ωB97M-V//r²SCAN+rVV10 gives the reaction Mg* + 2 F* + iPrOH(g) → Mg vacancy + MgF(OiPr)(g) + HF(g) at a top Mg atom (originally bonded to 5 F) on MgF2(110) (1.58 nm² cell) (remark: r2SCAN+rVV10 missed its lab check on which materials etch) an overall reaction energy, normalized per atom removed of 6.60 eV.

HSE06-D3(BJ)//r²SCAN+rVV10 predicts that the reaction Sn* + 4 F* + Zn(C2H5)2(g) → Sn vacancy + SnF3(C2H5)(g) + ZnF(C2H5)(g) at a top Sn atom (originally bonded to 6 F) on SnF₄(001) surface (1.65 nm² surface cell) (remark: r2SCAN+rVV10 missed its lab check on which materials etch) has an overall reaction energy, normalized per atom removed of 2.98 eV.

ωB97M-V//r²SCAN+rVV10 predicts that the reaction Zr* + 4 F* + DME(g) → Zr vacancy + ZrF4(DME)(g) (DME = 1,2-dimethoxyethane) at a top Zr atom (originally bonded to 6 F; already out on the surface, 6.4 Å from its lattice site) on fluorinated (1̄11) facet of m-ZrO₂ carrying 18.0 F per square nanometre (after surface restructuring, in a cell of 1.33 nm²) (remark: not checked against measurements; the surface has many rebuilt forms, and lower ones may exist; the surface is metastable, as it has a lower form) has an overall reaction energy, normalized per atom removed of 1.09 eV.

HSE06-D3(BJ)//r²SCAN+rVV10 predicts that the reaction Al* + 3 F* + 3 HCOOH(g) → Al vacancy + Al(HCOO)3(g) + 3 HF(g) at a top Al atom (originally bonded to 6 F) on α-AlF3(01-12) at its sixfold site (1.92 nm² cell) (remark: r2SCAN+rVV10 missed its lab check on which materials etch) has an overall reaction energy, normalized per atom removed of 5.15 eV.

ωB97M-V//r²SCAN+rVV10 predicts that the reaction Ga* + 3 HCl(g) + 2 NMe3(g) → Ga vacancy holding 3 H + GaCl3(NMe3)2(g) at a top Ga atom (originally bonded to 3 O) on adsorbate-free β-Ga₂O₃(010) (1.37 nm² surface cell) (remark: not checked against measurements; the surface is metastable, as it has a lower form) has an overall reaction energy, normalized per atom removed of -6.33 eV.

ωB97M-V//r²SCAN+rVV10 gives the etch reaction ZrF4(s) + 3 Hacnac(g) → ZrF(acnac)3(g) + 3 HF(g) (acnac = 4-iminopent-2-en-2-olate) of bulk ZrF4 in C2/c (remark: only r2SCAN+rVV10 has a lab check's verdict) an overall reaction energy, normalized per atom removed of 2.87 eV.

rev-vdW-DF2//r²SCAN+rVV10 predicts that the etch reaction CuCl(s) + NH3(g) → CuCl(NH3)(g) of CuCl in its bulk form in F-43m (remark: only r2SCAN+rVV10 has a lab check's verdict) has an overall reaction energy, normalized per atom removed of 0.30 eV.

r²SCAN+rVV10 predicts that the reaction Sn* + 4 F* + TMEDA(g) → Sn vacancy + SnF4(TMEDA)(g) (TMEDA = tetramethylethylenediamine) at a top Sn atom (originally bonded to 5 O and 1 F) on rutile SnO₂(110) fluorinated to a coverage of 9.3 F atoms/nm² (1.29 nm² surface cell) (remark: not checked against measurements; sensitive to the slab's thickness) has an overall reaction energy, normalized per atom removed of 3.24 eV.